{"compound": "calcium and tungsten co-doped tetragonal-phase HfO2 (P42/nmc), at 6.25% and 6.25% of cation sites, respectively", "system": "fully relaxed Hf28Ca2W2O64 supercell, one special quasi-random structure", "method": "r2SCAN+rVV10", "remark": "the tetragonal cell is distorted, and is tetragonal only on average", "effective coordination number around Ca": 7.4, "mean Ca bond length [Å]": 2.350, "effective coordination number around Hf": 6.4, "mean Hf bond length [Å]": 2.126, "effective coordination number around W": 5.1, "mean W bond length [Å]": 1.875}
{"compound": "cubic La2O3", "space_group": "Ia-3", "system": "B on O's site", "method": "r2SCAN with HSE06 band edges", "highest thermodynamically stable charge state [e]": 5}